Computed values

With HISS, we obtain for the (100) surface plane of NbRu2Ta2W in #65 (6.7 Å film) (remark: doubtful: it includes the strain energy of another functional's geometry) a surface energy of 3.15 J/m2. With DFT-PBEsol, we obtain for a neutral vacancy on the bromine sublattice (V_Br) (next to 1 Ca and 2 Pb) in a sheet of Br6Ca2Pb (27-atom cell) (remark: doubtful) an E_vac − E_CBM of 4.35 eV. Calculations on the (10-10) surface plane of MgSn5 in #189 (4.9 Å film) with DFT-HSE06 yield a calculated electronic band gap of 0.00 eV. With DFT-r2SCAN, we obtain for gallium replacing tantalum (Ga_Ta) in Si2Ta in #151 (1 in 9) an a-axis length of 4.767 Å, a unit-cell edge length c of 6.604 Å, an average distance from the dopant site to its 10 nearest neighbors of 2.716 Å and a relative variation of the volume per atom of 0.691 %. With DFT-PBEsol, we obtain for the (10-11) surface of V2Mo3 in R-3m (7.2 Å film) a work function φ of 3.80 eV. With MGGAC, we obtain for the (10-11) surface of Pd2NiGe4 in R-3m (9.9 Å film) a work function φ of 4.91 eV. Calculations on the (110) surface of La2NSeF in C2/m (15.1 Å film) with DFT-HSE06 yield a calculated direct band gap of 3.077 eV. With optPBE-vdW, we obtain for a neutral vacancy on the tin sublattice (V_Sn) in NSnY2 in #166 (28-atom cell, from the pure elements) a formation energy of 2.16 eV. Calculations on B4NbTi2 in #71 with DFT-PBEsol yield an average DOS within approximately ±0.4 eV of the Fermi level of 0.322 states/eV per atom. Calculations on HfZrSe3Te in P-3m1 with r2SCAN+D3(BJ) yield an a-axis length of 3.810 Å and a unit-cell edge length c of 25.49 Å. Calculations on AsMnOZn in #99 with r2SCAN+rVV10 yield a maximum site-projected spin moment of 3.844 Bohr magnetons. Calculations on Al3Co4Ti in #139 with PBEsol+SOC yield an average DOS within approximately ±0.4 eV of the Fermi level of 0.597 states/eV per atom, a maximum site-projected spin moment of 0.284 Bohr magnetons and a largest orbital moment magnitude on any atom of 0.007 Bohr magnetons. With DFT-PBEsol, we obtain for ClIPSbSr4 in #10 (remark: doubtful) a reciprocal of the direction-averaged inverse hole effective mass of 0.483 m0. Calculations on tungsten replacing indium (W_In) in CuInTe2 in #122 (25% W) with mBEEF yield a net μ_spin per cell of 1.083 Bohr magnetons and a maximum site-projected spin moment of 0.841 Bohr magnetons. Calculations on the (010) surface plane of NbO6SnTa in #8 (5.8 Å film) with DFT (LDA) yield a VBM depth below vacuum of 7.17 eV. Calculations on a neutral Zn vacancy in Mg2CdZn2O5 in C2 (30-atom cell, from the pure elements) with DFT (LDA) (remark: doubtful: it includes the strain energy of another functional's geometry) yield a formation energy of 6.48 eV. With DFT (LDA), we obtain for silicon replacing gallium (Si_Ga) in ordered In0.6Ga0.4P0.4Sb0.6 in #5 (1 in 6) (remark: doubtful: it includes the strain energy of another functional's geometry) an energy of substitution of 1.25 eV. Calculations on a neutral vacancy on the arsenic sublattice (V_As) (site 3 of 7) in Al3As7GaIn3 in #44 (28-atom cell, from the pure elements) with DFT (LDA) (remark: doubtful: it includes the strain energy of another functional's geometry) yield a formation energy of 3.00 eV. Calculations on Sn2Ge2BSi7 in P1 (close pair) with DFT-HSE06 (remark: doubtful: it includes the strain energy of another functional's geometry) yield a defect–defect interaction energy (negative if attractive) of 0.878 eV. Calculations on ordered In0.25Al0.75N in #160 with SevenNet-0 (machine-learned potential) yield a formation energy per atom of -0.97 eV/atom. With DFT-PBEsol, we obtain for a neutral vacancy on the vanadium sublattice (v_V) (next to 8 Ru and 6 V) in Ru6SiV5 in #65 (36-atom cell) an average DOS within approximately ±0.4 eV of the Fermi level of 0.912 states/eV per atom. Calculations on Ag2F8Ti in #164 with mBEEF yield a formation energy per atom of -2.31 eV/atom. With DFT (LDA), we obtain for the (11-20) surface plane of ordered Mg0.4Zn0.6S0.2Se0.8 in #160 (8.0 Å film) a VBM depth below vacuum of 6.04 eV. Calculations on zirconium replacing niobium (Zr_Nb) in Co8MoNb2Ta in #115 (1 in 4) with DFT-PBEsol yield an a-axis length of 4.694 Å, a unit-cell edge length c of 6.639 Å, an average distance from the dopant site to its 16 nearest neighbors of 2.815 Å and a relative variation of the volume per atom of 0.975 %.